DFT results

formula & system & method & remark & imaginary normal-mode frequency with the remainder of the glass matrix immobilized [cm⁻¹] & r(Si_attacked–O_leaving) [Å] & Si(attacked)–N(molecule) distance [Å] & distance of the transferred hydrogen atom from the molecule's nitrogen atom [Å] & internuclear distance r from the migrating H to the leaving-group O [Å] \\
\hline
amorphous SiO$_{2}$ (low density) & reaction Si-O + NH3 → Si-NH2 + H-O of one molecule with one Si-O bond, one 1.63 Å bond taken as typical, in a 127° Si–O–Si linkage with 4 O on the attacked Si and 2 Si on the leaving-group O, on reaching the transition state & r2SCAN+rVV10 & the glass is a bond-switching model & 192 & 2.21 & 1.81 & 1.47 & 1.06 \\